Task: estimate the r2SCAN ΔSCF on HSE06 geometries result for a Hf atom (bonded to 7 O at 2.03 to 2.33 Å; 0.2 Å into the amorphous HfO2 from the interface) in a stack of amorphous HfO2 on amorphous SiO2 (remark: atoms' shifts narrowly missed their lab check; one small model of the interface; the frozen core made Hf's shifts 21% too large in test molecules).
Answer: Hf 4f binding energy shift relative to the average inside the amorphous HfO2 0.71 eV

Q: What does ωB97X-D3(BJ) give for gaseous YH⁺ (doublet, cation of: yttrium monohydride)?
A: The energy of zero-point vibrations is 0.105 eV and the vibrational frequency (harmonic) is 1701 cm-1.

Q: What does transition-state theory on rev-vdW-DF2//r2SCAN+rVV10 give for the reaction HfCl4 → HfCl3* + Cl* on clean Pt(111) (lateral cell area 1.07 nm², under 10 Pa of gas) (remark: this method missed its lab check on sticking probabilities; its electronic state is in doubt; the product can fall back, so it assumes a further step that takes 1 s)?
A: The log10 of the net rate per site in s⁻¹ at 150 °C, for this reaction in the absence of competing ones is 0.4, the log10 of the net rate per site in s⁻¹ at 250 °C, for this reaction in the absence of competing ones is 0.4, the log10 of the net rate per site in s⁻¹ at 350 °C, for this reaction in the absence of competing ones is -1.2 and the log10 of the net rate per site in s⁻¹ at 450 °C, for this reaction in the absence of competing ones is -2.7.

Task: estimate the RPBE//rev-vdW-DF2 result for the decomposition of the PH adsorbate to H and P adatoms on rhodium (211) (remark: not checked against measurements).
Answer: energy of reaction with all species adsorbed separately -0.53 eV